DFT results

bixbyite In2O3, cadmium substitutional on indium (Cd_In), charge +1, spin 1, on the In site with 6 O at a mean 2.19 Å, about C2 symmetry, nucleus: In with 6 O at 2.15 to 2.27 Å, 2.27 Å from the atom with the most spin, mean of 2 alike by HSE06 (remark: a lower, rearranged state exists) => C_Q(¹¹⁵In) 169 MHz, nuclear quadrupole coupling asymmetry η 0.38, spin density integrated over the atom's Voronoi cell -0.005 electrons, s-projected spin magnetization within the atom's PAW sphere -0.003 electrons, net p-electron spin within the atom's projector augmented-wave sphere -0.004 electrons